{"compound": "CoV₅", "space_group": "P4/mmm", "method": "PET-OMat-S (machine-learned potential)", "bulk modulus [GPa]": 181}
{"compound": "AuPtSr₄", "space_group": "P4/mmm", "method": "r²SCAN", "lowest optical phonon at the zone centre (negative if imaginary) [cm⁻¹]": 37.59}
{"compound": "MnAg2AuS4", "space_group": "I-42m", "method": "MACE-MPA-0 (machine-learned potential)", "remark": "doubtful: it relaxed to a cell whose proportions differ from the given one's by over 8%", "bulk modulus [GPa]": 59}
{"compound": "ordered Sc₀.₅In₀.₂₅Al₀.₂₅N", "space_group": "Pm", "system": "+1.5% biaxial strain in the (010) plane", "method": "HSE", "theoretical band gap [eV]": 2.90}
{"compound": "Al₂S₃SeZn", "space_group": "Cm", "method": "HSE", "theoretical band gap [eV]": 3.61}
{"compound": "TaWSe3Te", "space_group": "P3m1", "method": "HSE", "theoretical band gap [eV]": 0.00}
{"compound": "ordered In₂Si₀.₅Ge₁.₅O₇", "space_group": "P1", "method": "MACE-MPA-0+D3(BJ) (machine-learned potential)", "volume [Å³ per atom]": 12.9}
{"compound": "InLaSe₂", "space_group": "R3m", "method": "GGA-PBEsol", "energy of formation [eV per atom]": -1.28}